Computed values

Task: estimate the DFT (PBEsol) result for monoclinic La4N2Te3 in C2/c.
Answer: lowest optical phonon at the zone centre (negative if imaginary) 54.56 cm⁻¹

Task: estimate the r2SCAN meta-GGA result for half-Heusler GePtTi in F-43m.
Answer: lowest optical phonon at the zone centre (negative if imaginary) 197.4 cm⁻¹, mean lattice thermal conductivity at 300 K 26.96 W/(m K) and mean lattice thermal conductivity at 300 K with a single isotope of each element 27.85 W/(m K)

Task: estimate the CHGNet 0.3.0 (machine-learned potential) result for trigonal Fe2Si in P-3m1.
Answer: lowest optical phonon at the zone centre (negative if imaginary) 60.37 cm⁻¹

Task: estimate the HSE06 hybrid DFT result for tetragonal Pd2SrZr in P4/mmm (-1% biaxial strain in the (001) plane).
Answer: lowest optical phonon at the zone centre (negative if imaginary) 61.98 cm⁻¹

Task: estimate the DFT (PBEsol) result for cubic Mo3Sb in Pm-3n.
Answer: lowest optical phonon at the zone centre (negative if imaginary) 107.3 cm⁻¹

Q: What does PET-MAD-S 1.6 (machine-learned potential) give for orthorhombic Al2Ga2N3P in Cmm2?
A: The lowest optical phonon at the zone centre (negative if imaginary) is 158.1 cm⁻¹.

Task: estimate the HSE06 hybrid DFT result for tetragonal CuInNi2 in P4/mmm.
Answer: lowest optical phonon at the zone centre (negative if imaginary) 125.2 cm⁻¹

Task: estimate the PET-OMAD-S (machine-learned potential) result for orthorhombic AuCdCsSe2 in Cmme.
Answer: lowest optical phonon at the zone centre (negative if imaginary) 29.62 cm⁻¹